AgCuPd in Cmcm by DFT-r2SCAN -> formation energy per atom 0.0 eV atom⁻¹
Sc₂ZnS₄ in Pnma by DFT-r2SCAN -> formation energy per atom -1.8 eV atom⁻¹
ScYS₃ in Pnma by DFT-r2SCAN -> formation energy per atom -2.2 eV atom⁻¹
Ca3Zn9In2 in Immm by DFT-r2SCAN -> formation energy per atom -0.3 eV atom⁻¹
half-Heusler NiLuSb in F-43m by DFT-r2SCAN -> formation energy per atom -1.0 eV atom⁻¹
Cu₂AgCsI₄ in I222 by r2SCAN+rVV10 -> formation energy per atom -0.5 eV atom⁻¹
ZnPd₈P₂ in C2/m by DFT-r2SCAN -> formation energy per atom -0.5 eV atom⁻¹
K3LiPu2O9 in P-3m1 by DFT-r2SCAN -> formation energy per atom -2.3 eV atom⁻¹